Simulation summary

rev-vdW-DF2 predicts that solid Mg2(C10H18N2P)4 (C10H18N2P has SMILES CC(C)(C)c1n[n-]c(C(C)(C)C)p1) (molecular crystal, space group P21/c, 2 formula units per primitive cell, an ordered model of a disordered crystal) has a mean bond length ⟨d(Mg–N)⟩ of 2.067 Å, a closest approach of carbon and hydrogen atoms in different molecules of 2.80 Å, a closest approach of phosphorus and hydrogen atoms in different molecules of 2.93 Å and a smallest intermolecular H–H separation of 2.26 Å.